According to r2SCAN, rhombohedral Ag1 S2 Sb1 (R3m) has a lowest optical phonon frequency at Γ (imaginary shown as negative) of 19.05 cm-1.
At the MACE-MPA-0 (machine-learned potential) level, trigonal Cd1 Hg1 S1 Te1 (P3m1) shows a lowest optical phonon frequency at Γ (imaginary shown as negative) of 33.97 cm-1.